Calculated properties

1. the gas-phase dissociative electron attachment e⁻ + RuF2(CO)4 → RuF(CO)4⁻ + F: r2SCAN-D4//ωB97X-D3(BJ) (remark: not checked against measurements) thermochemical threshold energy at 0 K 1.19 eV
2. gas-phase dissociative ionization e⁻ + WF5(NEtMe) → WF4(NEtMe) + F⁺ + 2 e⁻: PBE0-D3(BJ)//ωB97X-D3(BJ) (remark: not checked against measurements) thermochemical threshold energy at 0 K 21.83 eV
3. gas-phase dissociative ionization e⁻ + AlCl2(dmp) → AlCl2⁺ + dmp + 2 e⁻, dmp: 3-dimethylaminopropyl: PBE0-D3(BJ)//ωB97X-D3(BJ) (remark: not checked against measurements) thermochemical threshold energy at 0 K 12.53 eV
4. Si(CF₃)₂⁻ formation through loss of neutral CF₃ in DEA to gaseous Si(CF₃)₃: r2SCAN-D4//ωB97X-D3(BJ) (remark: not checked against measurements) thermochemical threshold energy at 0 K -0.12 eV
5. gas-phase ion-pair formation e⁻ + c-C2H4O → C2H3O⁺ (SMILES [CH]1CO1) + H⁻ + e⁻, parent molecule: ethylene oxide: CCSD(T)//ωB97X-D3(BJ) (remark: not checked against measurements) thermochemical threshold energy at 0 K 11.21 eV
6. gas-phase dissociative ionization e⁻ + TiF4(PMe3) → TiF3(PMe3) + F⁺ + 2 e⁻: r2SCAN-D4//ωB97X-D3(BJ) (remark: not checked against measurements) thermochemical threshold energy at 0 K 23.23 eV
7. the gas-phase dissociative ionization e⁻ + SnF2Cl2 → SnFCl2⁺ + F + 2 e⁻: ωB97M-V//ωB97X-D3(BJ) (remark: not checked against measurements) thermochemical threshold energy at 0 K 13.63 eV
8. gas-phase dissociative ionization e⁻ + SnMeBr3 → SnMeBr2⁺ + Br + 2 e⁻: CCSD(T)//ωB97X-D3(BJ) (remark: not checked against measurements) thermochemical threshold energy at 0 K 10.78 eV
9. gas-phase dissociative ionization e⁻ + InMe2(SMe) → InMe2⁺ + SMe + 2 e⁻: ωB97M-V//ωB97X-D3(BJ) (remark: not checked against measurements) thermochemical threshold energy at 0 K 8.95 eV
10. gas-phase ion-pair formation e⁻ + BCpCl2 → BCl2⁺ + Cp⁻ + e⁻: CCSD(T)//ωB97X-D3(BJ) (remark: not checked against measurements) thermochemical threshold energy at 0 K 9.22 eV
11. gas-phase dissociative ionization e⁻ + V(NMe2) → V + NMe2⁺ + 2 e⁻: B2GP-PLYP-D3(BJ)//ωB97X-D3(BJ) (remark: not checked against measurements; a ground state's spin is unsure; the ion is taken intact, though it has a lower isomer) thermochemical threshold energy at 0 K 11.61 eV
12. the gas-phase dissociative ionization e⁻ + LaBr2(NH2) → LaBr(NH2) + Br⁺ + 2 e⁻: r2SCAN-D4//ωB97X-D3(BJ) (remark: not checked against measurements) thermochemical threshold energy at 0 K 16.58 eV
13. electron-impact ion-pair formation from gas-phase GaFCl₂ giving GaCl₂⁺ and F⁻: r2SCAN-D4//ωB97X-D3(BJ) (remark: not checked against measurements) thermochemical threshold energy at 0 K 10.09 eV
14. gas-phase dissociative electron attachment e⁻ + Si(OH)(OMe)3 → Si(OMe)3⁻ + OH: B2GP-PLYP-D3(BJ)//ωB97X-D3(BJ) (remark: not checked against measurements) thermochemical threshold energy at 0 K 4.54 eV
15. F⁻ production by DEA to gas-phase RuF₄ with RuF₃ as the neutral fragment: B2GP-PLYP-D3(BJ)//ωB97X-D3(BJ) (remark: not checked against measurements) thermochemical threshold energy at 0 K 0.09 eV
16. the gas-phase ion-pair formation e⁻ + i-C3F7CN → i-C3F7⁺ + CN⁻ + e⁻, parent molecule: heptafluoroisobutyronitrile: ωB97M-V//ωB97X-D3(BJ) (remark: not checked against measurements) thermochemical threshold energy at 0 K 10.65 eV
17. gas-phase ion-pair formation e⁻ + GeMe2Br2 → GeMe2Br⁺ + Br⁻ + e⁻: B2GP-PLYP-D3(BJ)//ωB97X-D3(BJ) (remark: not checked against measurements) thermochemical threshold energy at 0 K 7.24 eV
18. the gas-phase ion-pair formation e⁻ + SnMe3(NH2) → SnMe3⁺ + NH2⁻ + e⁻: CCSD(T)//ωB97X-D3(BJ) (remark: not checked against measurements) thermochemical threshold energy at 0 K 8.99 eV
19. dissociative electron ionisation of an isolated W(CO)₂(NO) molecule into W(CO)(NO)⁺, neutral CO and 2 outgoing electrons: B2GP-PLYP-D3(BJ)//ωB97X-D3(BJ) (remark: not checked against measurements; spin-contaminated; a ground state's spin is unsure) thermochemical threshold energy at 0 K 9.99 eV
20. the gas-phase dissociative ionization e⁻ + InMe2(OMe) → InMe2 + OCH3⁺ (rearranged) + 2 e⁻: PBE0-D3(BJ)//ωB97X-D3(BJ) (remark: not checked against measurements) thermochemical threshold energy at 0 K 10.53 eV
21. the gas-phase dissociative ionization e⁻ + GeH3(NCO) → GeH3⁺ + NCO + 2 e⁻: r2SCAN-D4//ωB97X-D3(BJ) (remark: not checked against measurements) thermochemical threshold energy at 0 K 12.14 eV
22. gas-phase ion-pair formation e⁻ + Co(CO)(NO)(CNMe) → Co(CO)(NO)⁺ + CNMe⁻ (as loosely held pieces) + e⁻, CNMe: methyl isocyanide: PBE0-D3(BJ)//ωB97X-D3(BJ) (remark: not checked against measurements) thermochemical threshold energy at 0 K 9.41 eV
23. the gas-phase dissociative ionization e⁻ + ZrF4(CO) → ZrF3(CO)⁺ + F + 2 e⁻: B2GP-PLYP-D3(BJ)//ωB97X-D3(BJ) (remark: not checked against measurements) thermochemical threshold energy at 0 K 13.60 eV
24. gas-phase dissociative ionization e⁻ + MoCp(allyl) → Mo(allyl)⁺ + Cp + 2 e⁻: ωB97M-V//ωB97X-D3(BJ) (remark: not checked against measurements; a ground state's spin is unsure) thermochemical threshold energy at 0 K 10.29 eV
25. gas-phase dissociative electron attachment e⁻ + MoCl4(OtBu) → MoCl4 + OtBu⁻: PBE0-D3(BJ)//ωB97X-D3(BJ) (remark: not checked against measurements) thermochemical threshold energy at 0 K 0.74 eV
26. electron-induced dipolar dissociation of gaseous (GaI₃)2 to GaI₃⁺ + GaI₃⁻: ωB97M-V//ωB97X-D3(BJ) (remark: not checked against measurements) thermochemical threshold energy at 0 K 7.96 eV
27. gas-phase DEA reaction e⁻ + CaBr → Ca + Br⁻: ωB97M-V//ωB97X-D3(BJ) (remark: not checked against measurements) thermochemical threshold energy at 0 K 0.13 eV
28. gas-phase ion-pair formation e⁻ + SiH(NMe2)2 → Si(NMe2)2⁺ + H⁻ + e⁻: PBE0-D3(BJ)//ωB97X-D3(BJ) (remark: not checked against measurements) thermochemical threshold energy at 0 K 8.68 eV
29. the gas-phase dissociative ionization e⁻ + NbFCl4 → NbCl4⁺ + F + 2 e⁻: PBE0-D3(BJ)//ωB97X-D3(BJ) (remark: not checked against measurements) thermochemical threshold energy at 0 K 12.18 eV
30. gas-phase ion-pair formation e⁻ + Hf(CH2tBu)Cl3 → HfCl3⁻ + CH2tBu⁺ (rearranged) + e⁻: PBE0-D3(BJ)//ωB97X-D3(BJ) (remark: not checked against measurements) thermochemical threshold energy at 0 K 8.41 eV
31. gas-phase dissociative ionization e⁻ + GaMe2(acac) → GaMe(acac) + CH3⁺ + 2 e⁻, acac: acetylacetonato: ωB97M-V//ωB97X-D3(BJ) (remark: not checked against measurements) thermochemical threshold energy at 0 K 13.12 eV
32. the gas-phase dissociative electron attachment e⁻ + Ti(tBu)Cl3 → Ti(tBu)Cl2 + Cl⁻: B2GP-PLYP-D3(BJ)//ωB97X-D3(BJ) (remark: not checked against measurements) thermochemical threshold energy at 0 K 0.99 eV